1. CoCp(CO)2 adsorbed on bare AlN(10-10), non-dissociative adsorption, θ = 1.08 nm⁻²: r²SCAN+rVV10 net Bader charge on the adsorbate -0.63 e, vacuum level shift on adsorption -0.64 eV
2. aqueous-phase reaction in which peroxyacetic acid oxidizes the Ge-Ge bond of the germanium model cluster GeH(GeH3)(OH)-GeH3, reactants plus 3 explicit H2O, etchant conc. 1 M, multistep oxidative route: r²SCAN-D4/SMD//B3LYP-D4 (remark: this method missed its lab check; in ωB97M-V/SMD it lies below a neighboring minimum, so is no barrier from that side) Gibbs energy of the second transition state relative to the separated reactants (2 H transfers, 25 °C) 63.8 kJ/mol
3. atomic N adsorbed on fluorinated α-Al2O3(0001), with 15.3 bridging F per nm², coverage 0.73 per nm²: r²SCAN+rVV10 (remark: not checked against measurements) adsorption energy (negative if bound) -0.07 eV, adsorption energy (against half a free N2 molecule) 4.73 eV
4. antipolar orthorhombic (Pbca) ZrO2 with Sr on 3.12% of the cation sites and compensating vacancies on 1.56% of the O sites, clamped to the polar phase's (001) plane at 0% biaxial strain, in its own lowest orientation, one quasi-random Zr31SrO63 cell: DFT-r2SCAN (remark: not checked against measurements) shortest edge of the pseudocubic cell 5.078 Å, middle edge of the pseudocubic cell 5.114 Å, longest edge of the pseudocubic cell 5.297 Å
5. bare Ru(0001), ordered monolayer of the sulfonic acid C12H26O3S (R-SO3H → RSO3* + ½ H2, R = dodecyl), 3.17 molecules per nm², 1 per cell: BEEF-vdW on rev-vdW-DF2 geometries (remark: this kind of calculation missed its lab check; such changes were mostly too negative) change in work function on coating -2.29 eV
6. gas-phase unimolecular decomposition of the NbF2Cl2 cation to NbF2Cl + Cl⁺: ωB97M-V//ωB97X-D3(BJ) (remark: not checked against measurements) dissociation energy at 0 K 8.89 eV
7. sphalerite ZnSe, substitutional silicon impurity at the selenium site (Si(Se)), using elemental reference phases for the atomic chemical potentials: DFT-HSE06 (remark: not checked against measurements) formation energy with Fermi level in mid gap 4.55 eV, most stable charge with Fermi level in mid gap 0.00 e, formation energy with Fermi level at valence band top (charge +4) 2.76 eV, formation energy with Fermi level at valence band top (charge +2) 3.44 eV, formation energy with Fermi level at valence band top (charge 0) 4.55 eV, formation energy with Fermi level at valence band top (charge -1) 5.84 eV
8. C (Fd-3m), Ge on C's site next to a vacancy of C, in its lowest form at each charge: DFT-r2SCAN lowest principal value of the elastic dipole (positive if it expands the crystal) (charge -2, Fermi level at the valence band top) -16.8 eV, middle principal value of the elastic dipole (positive if it expands the crystal) (charge -2, Fermi level at the valence band top) 32.7 eV, highest principal value of the elastic dipole (positive if it expands the crystal) (charge -2, Fermi level at the valence band top) 32.7 eV
9. reaction Al(CH3)2(Cp)* → Al(CH3)(Cp)* + CH3* on Al/Rh-terminated RhAl(110): harmonic transition-state theory on rev-vdW-DF2 (remark: this method missed its lab check on barriers) log10 of the forward rate constant in s⁻¹ (200 °C) 11.6, log10 of the forward rate constant in s⁻¹ (300 °C) 11.8, log10 of the forward rate constant in s⁻¹ (400 °C) 12.0, log10 of the backward rate constant in s⁻¹ (300 °C, per site at unit coverages) 9.5, log10 of the reaction probability per collision from the gas (300 °C) 0.0
10. GaAs (F-43m, No. 216), (111) ISF: PBEsol on r²SCAN geometries step in an electron's potential energy across the fault (going towards the cation face) -0.004 eV
11. GaF3 in amorphous form, reaction Ga(acac)2* + F* + Hacac(g) → Ga(acac)3* + HF(g) at a top Ga atom (originally bonded to 5 F), A = 1.39 nm² per surface cell: HSE06-D3(BJ)//r²SCAN+rVV10 (remark: not checked against measurements; a state may be metastable; crowded by its periodic images; one site of one small amorphous model) reaction energy of the ligand's uptake 0.15 eV
12. Rh (Fm-3m, No. 225), substitutional niobium dopant (Nb(Rh)): PBEsol + defect scattering theory residual resistivity in the dilute limit 2.31 μΩ cm per at.%
13. gaseous CH2=CHCN, name: acrylonitrile: ωB97M-V without VV10//ωB97X-D3(BJ) dipole moment 4.04 D, mean static electronic polarizability 6.29 Å³
14. bond scission of adsorbed AlH2F that gives AlH2* and F* on molybdenum (110): RPBE//rev-vdW-DF2 activation barrier from the adsorbed reactant 1.19 eV, energy of the transition state relative to the gas-phase reactant -1.36 eV
15. intralayer interstitial Se_i in free-standing Janus 2H WSSe monolayer: DFT-HSE06 (remark: the same atoms are lower as another defect; such values missed their lab check) transition level above valence band (0/-1) 2.32 eV, transition level below conduction band (0/-1) -0.08 eV, transition level relative to the vacuum level (0/-1) -3.50 eV, transition level above valence band (-1/-2) 2.57 eV, transition level below conduction band (-1/-2) -0.33 eV, transition level relative to the vacuum level (-1/-2) -3.24 eV
16. gaseous FeMe, name: methyliron: binary-encounter-Bethe (BEB) theory on Hartree-Fock orbitals with an ωB97M-V threshold (remark: not checked against measurements; Hartree-Fock's electronic state may differ from DFT's) total electron-impact ionization cross section at 8 eV 0.193 Å², total electron-impact ionization cross section at 10 eV 0.689 Å², total electron-impact ionization cross section at 12 eV 1.25 Å², total electron-impact ionization cross section at 15 eV 2.10 Å², total electron-impact ionization cross section at 20 eV 3.60 Å², total electron-impact ionization cross section at 30 eV 5.45 Å²
17. bare Pt(111), one impact of a neutral 6.8 eV Xe atom, incident at 45° from the normal, on a line that passes 1.72 Å from Pt at the top and 1.99 Å from Pt at the top, slab at 0 K, at the moment of the greatest force on the projectile: PBEsol on r²SCAN geometries (remark: not checked against measurements; one trajectory, not a mean) potential energy (relative to the slab at rest and the projectile far away) 1.66 eV
18. the gas-phase dissociative ionization e⁻ + Se(NEtMe)(OH) → Se(OH) + NEtMe⁺ (rearranged) + 2 e⁻: B2GP-PLYP-D3(BJ)//ωB97X-D3(BJ) (remark: not checked against measurements) thermochemical threshold energy at 0 K 7.41 eV
19. wurtzite AlN co-doped with Mg (8.33% of cation sites) and Ti (8.33% of cation sites), single-domain (0001) epitaxial film, +3% biaxial strain, alloy modeled by one Al40Mg4Ti4N48 SQS: DFT-PBEsol (remark: not checked against measurements) elastic constant C11 301 GPa, elastic constant C12 106 GPa, elastic constant C13 113 GPa, elastic constant C33 191 GPa, elastic constant C44 116 GPa
20. filled beta-Mn-type Mo3Ni2N, at the r2SCAN equilibrium geometry: DFT-PBEsol product ρλ of resistivity and mean free path (constant mean free path) 38.3 ×10⁻¹⁶ Ω m²
21. rhombohedral YOF (R-3m), C on F's site: DFT-r2SCAN distance from the C atom to its nearest neighbour, O (charge +5) 1.29 Å, displacement of the C atom from the lattice site (charge +5) 1.26 Å, distance from the C atom to its nearest neighbour, O (charge +3) 1.32 Å, displacement of the C atom from the lattice site (charge +3) 0.45 Å, distance from the C atom to its nearest neighbour, O (charge +1) 1.37 Å, displacement of the C atom from the lattice site (charge +1) 0.65 Å
22. O-vacancy defect near the interface between Si4O5N2 and Si(001), 0.3 Å into the amorphous Si4O5N2 from interface 1, total charge +1, reaction: Si-H-Si → Si-Si + H on a nearby anion: HISS + transition-state theory with a kT/h prefactor (remark: one path at one site in one model; an end point may not be fully relaxed; more than one step, with one saddle converged; the products have a lower arrangement; not checked against measurements) log10 of the zero-point-corrected reverse rate per second (at 125 °C) 7.2, log10 of the zero-point-corrected reverse rate per second (at 400 °C) 9.8
23. HfCp(NMe2)3 adsorbed on a free monolayer of h-BN, non-dissociative adsorption, θ = 0.74 nm⁻²: HSE06-D3//r²SCAN+rVV10 (remark: not checked against measurements) adsorption energy (negative if bound) -0.73 eV
24. monoclinic HfO2 (P21/c), interstitial Ag, in its lowest form at each charge: DFT-r2SCAN (remark: not checked against measurements) transition level above valence band (+3/+2) 0.53 eV, pressure coefficient of the transition level's height above the valence band (+3/+2) -3 meV/GPa, pressure coefficient of the transition level's depth below the conduction band (+3/+2) 8 meV/GPa